| Crystal | Space group | Functional | Formation energy per atom [eV/atom] |
|---|---|---|---|
| NaGeSi2As3 | P63/m | r²SCAN+rVV10 | -0.21 |
| Li<sub>2</sub>Cd<sub>2</sub>S<sub>3</sub> | No. 166 | r²SCAN+rVV10 | -1.06 |